Simulation summary

BPt (space group No. 139), (100) facet, 9.5 Å thick film
functional: HISS+SOC
theoretical band gap: 0.00 eV